First-principles data

Compound	Case	Method	Remark	Partial charge of the attacked magnesium from Bader analysis [e]	net Bader charge on the departing O [e]	Bader charge of the nitrogen from the molecule [e]	Partial charge (Bader) on the transferred H [e]
amorphous-phase CaMgSi2O6	reaction Mg-O + NH3 → Mg-NH2 + H-O of one molecule with one Mg-O bond, at one 1.96 Å bond picked as typical, with the attacked Mg bonded to 4 O, and the leaving O to 1 Si, 1 Mg and 1 Ca at angles of 104° and 127° to the bond, with the molecule beside it, before it reacts	r2SCAN+rVV10	a learned potential made the glass; other bonds change too	1.68	-1.61	-1.28	0.37